Calculations on an O atom (bonded to 2 Ga and 1 Zn; 2.91 Å from the defect) at an O vacancy (charge 0; the missing O was bonded to 1 In, 1 Ga and 1 Zn; nearest metals Ga at 1.5 Å, Zn at 1.7 Å, In at 2.1 Å, Ga at 2.8 Å and Ga at 3.3 Å) in low-density amorphous InGaZnO4 (5.53 g/cm³) with HSE06 on r²SCAN geometries (remark: such values missed their lab check; a learned potential made the glass) yield a quadrupole coupling C_Q of ¹⁷O of 5.96 MHz. Calculations on an O atom (bonded to 1 In, 1 Ga and 1 Zn; 3.83 Å from the defect) at interstitial H (charge -1; as a hydroxyl; nearest metals Zn at 2.5 Å, Zn at 2.6 Å, In at 2.7 Å, In at 2.8 Å and Zn at 2.9 Å) in amorphous In-Ga-Zn oxide (In:Ga:Zn = 1:1:4) with HSE06 on r²SCAN geometries (remark: such values missed their lab check; a learned potential made the glass; it may ionize in a larger cell; metals trap two of the electrons, and in HSE06 such forms are almost never as stable as charge +1) yield a quadrupole coupling C_Q of ¹⁷O of -3.18 MHz.